Computed values

When orthorhombic Re2CoSn3 [Cmmm] is calculated with PBEsol, the average volume per atom is 19 Å³/atom.